DFT results

rev-vdW-DF2 run on substitutional O at the Ir site 2.3 Å below the Al/Ir-terminated IrAl(110) surface, O does not stay on-site when relaxed (remark: metastable, as the impurity lies over 1 eV lower away from the site) finished: height h of O above the top atoms of the bare surface = -2.24 Å, displacement Δr of O from its nominal lattice site = 1.16 Å, distance between O and the closest Al atom = 2.02 Å, distance between O and the closest Ir atom = 2.14 Å, net Bader charge of O = -1.55 e, largest host-lattice atomic displacement u_max = 0.28 Å
rev-vdW-DF2 run on saddle point for O migration into the Rh(110) surface, 1.6 × 10¹⁴ O atoms/cm², between the preferred adsorption site and the preferred site up to 2.15 Å below the surface finished: height h of O above the top atoms of the bare surface = -1.48 Å, distance between O and the closest Rh atom = 1.95 Å, net Bader charge of O = -0.80 e